Computed values

N₆ScZr₅ (C2/m, #12) | DFT (PBEsol) | bulk elastic modulus 261 GPa